Calculated properties

a-InGaZnO4, Ga atom (bonded to 5 O; 3.59 Å from the defect) at an O vacancy holding one H (charge +1; as H on metal; the missing O was bonded to 3 In and 1 Zn; nearest metals In at 2.1 Å, In at 2.3 Å, In at 2.4 Å, Zn at 2.4 Å and Zn at 3.0 Å) by LAK on r²SCAN geometries (remark: such values missed their lab check; a learned potential made the glass) => ⁷¹Ga quadrupolar coupling constant C_Q -19.5 MHz